DFT (r2SCAN) predicts that ZnCuBa in C2/m has a DOS at the Fermi level of 0.60 per eV per atom.

DFT (r2SCAN) predicts that AlNi3Ta2 in P6_3/mmc has a DOS at the Fermi level of 0.97 per eV per atom.

DFT (r2SCAN) predicts that AlCrW2 in Immm has a DOS at the Fermi level of 0.26 per eV per atom.

DFT (r2SCAN) gives GaLa2Si2 in Immm a DOS at the Fermi level of 0.62 per eV per atom.